DFT results

| Formula | System | Method | Remark | Result |
|---|---|---|---|---|
| adsorbate-free β-Ga2O3(010) | C atom (in C2H6Al; bonded to 3 H and Al) of reacted AlMe3 (split into C2H6Al (on Ga and O) and CH3 (on Ga)), adsorbate coverage of 0.73 per nm² | PBEsol ΔSCF on r2SCAN+rVV10 geometries | its lab check passed, but had no case like this; the surface is metastable, as it has a lower form; other products may be lower | C 1s core-level binding energy (CLBE, from the surface's pre-adsorption vacuum level, aligned to one measured peak) 289.57 eV |
| interstitial O near the interface of HfO2/SiO2 on Si(110) | 1.6 Å into the amorphous HfO2 from interface 3, the second interface of SiO2 with HfO2, bonded to 2 Hf + 1 O at charge 0, bonded to 3 Hf at charge -2 | HISS | one site in one model; shallow levels aren't counted; the defect moves or rebonds away from this site | single stable charge state over the full range of EF in the Si gap -2 e |